PBEsol run on SiO₂ [P1], neutral vacant O site (site 4 of 8), cell size N_atoms = 24 finished: mean outward shift of the defect site's first shell of neighbours = -0.215 Å, largest shift of a host atom = 0.426 Å